We ran rev-vdW-DF2 on an HEtCp molecule adsorbed on the (211) surface of rhodium (EtCpH: 1-ethylcyclopentadiene) and found that its shortest C-Rh distance (adsorbate C, surface Rh) is 2.14 Å and its max. C-C bond length (adsorbate) is 1.53 Å.